First-principles data

Q: What does GGA-PBE give for wurtzite manganese telluride (at 3 GPa)?
A: The net spin moment is 2.47 Bohr magnetons per atom.

Q: What does PBE+U give for CuV<sub>3</sub>O<sub>7</sub> [No. 148]?
A: The net spin moment is 0.18 Bohr magnetons per atom.

Task: estimate the mBJ result for CdMnSe2 [Pm] (+1% biaxial strain in the (100) plane).
Answer: net spin moment 0.00 Bohr magnetons per atom

Q: What does GGA-PBEsol give for RuCo2Al [Fm-3m]?
A: The net spin moment is 1.01 Bohr magnetons per atom.

Q: What does GGA-PBEsol give for MnCoSe [No. 216]?
A: The net spin moment is 1.33 Bohr magnetons per atom.

Experimentally, Mn0.5Cr0.5O2 (alloy, orthorhombically distorted rutile, CaCl2 type, Pnnm) has a saturation moment per atom of 0.107 μB.
Task: estimate the LAK result for CrMnO4 [Cmmm].
Answer: net spin moment 0.17 Bohr magnetons per atom

Task: estimate the DFT-LDA result for Bi2TiAlO6 [Amm2, No. 38] (+2% strain applied along the [010] axis).
Answer: net spin moment 0.00 Bohr magnetons per atom

Q: What does r²SCAN give for Cs<sub>2</sub>MnSe<sub>2</sub> [No. 72] (on the lattice of Cs2MnTe2)?
A: The net spin moment is 1.00 Bohr magnetons per atom.

Q: What does GGA-PBE give for TiNbVN<sub>3</sub> [No. 44] (+1.5% uniaxial strain along [100])?
A: The net spin moment is 0.12 Bohr magnetons per atom.

Q: What does GGA-PBE give for Bi<sub>2</sub>FeAlO<sub>6</sub> [No. 146] (+2.4% biaxial strain in the (11-20) plane, other dimensions held)?
A: The net spin moment is 0.50 Bohr magnetons per atom.

Q: What does HSEsol give for Sc<sub>2</sub>Fe<sub>2</sub>N<sub>3</sub>Cl<sub>3</sub> [No. 187] (remark: not the ground state)?
A: The net spin moment is 0.76 Bohr magnetons per atom.

Task: estimate the LAK result for Mo2RuCo [P3m1].
Answer: net spin moment 0.37 Bohr magnetons per atom

Task: estimate the GGA-PBEsol result for Nb<sub>2</sub>WCrN<sub>4</sub> [No. 38] (-1% biaxial strain in the (001) plane).
Answer: net spin moment 0.17 Bohr magnetons per atom

Task: estimate the PBE+U result for LiSbMn<sub>2</sub>O<sub>6</sub> [No. 99].
Answer: net spin moment 0.60 Bohr magnetons per atom

Q: What does PBE+rVV10L give for PtNi<sub>5</sub> [No. 12]?
A: The net spin moment is 0.60 Bohr magnetons per atom.

Task: estimate the rev-vdW-DF2 result for SbFeO<sub>2</sub>S [No. 25].
Answer: net spin moment 0.63 Bohr magnetons per atom

Q: What does LAK give for yttrium orthoferrite [No. 167]?
A: The net spin moment is 0.98 Bohr magnetons per atom.

Q: What does GGA-PBE give for PtMn [No. 123] (remark: not the ground state)?
A: The net spin moment is 2.21 Bohr magnetons per atom.

Task: estimate the DFT-LDA result for MnFe<sub>3</sub>Pt<sub>2</sub>Pd<sub>2</sub> [No. 47].
Answer: net spin moment 1.61 Bohr magnetons per atom

Task: estimate the PW91 result for VHfTaS<sub>6</sub> [No. 156].
Answer: net spin moment 0.12 Bohr magnetons per atom

Q: What does GGA-PBEsol give for Co2Au3 [R-3m]?
A: The net spin moment is 0.73 Bohr magnetons per atom.

Q: What does DFT-LDA give for Fe2PtNi [P2/m]?
A: The net spin moment is 1.55 Bohr magnetons per atom.

Q: What does HSE give for SmSbTe [No. 129] (remark: doubtful: the run may have ended in a false, metastable or unconverged electronic or spin state)?
A: The net spin moment is 1.68 Bohr magnetons per atom.

Task: estimate the GGA-PBEsol result for BaMoS<sub>3</sub> [No. 194].
Answer: net spin moment 0.25 Bohr magnetons per atom

Q: What does GGA-PBE give for NbMn<sub>2</sub>Al [No. 225] (on the lattice of NbRu2Al)?
A: The net spin moment is 0.50 Bohr magnetons per atom.

Q: What does RPBE give for MnFe<sub>2</sub>Ni<sub>9</sub> [No. 123] (+0.75% biaxial strain in the (001) plane)?
A: The net spin moment is 1.23 Bohr magnetons per atom.

Task: estimate the r²SCAN result for cubic CaVO3 [Pm-3m] (remark: doubtful).
Answer: net spin moment 0.20 Bohr magnetons per atom

Q: What does DFT-LDA give for MnCrB7C [Pm]?
A: The net spin moment is 0.04 Bohr magnetons per atom.

Q: What does PBE+U give for Eu2Sc2Pt7Si2 [Pbam]?
A: The net spin moment is 1.09 Bohr magnetons per atom.

Q: What does GGA-PBEsol give for LaNi<sub>4</sub>Cu [No. 187]?
A: The net spin moment is 0.10 Bohr magnetons per atom.

Q: What does AM05 give for Cs<sub>3</sub>FeF<sub>6</sub> [No. 225]?
A: The net spin moment is 0.50 Bohr magnetons per atom.

Q: What does GGA-PBE give for lithium hexafluoromanganate(IV) [No. 136]?
A: The net spin moment is 0.33 Bohr magnetons per atom.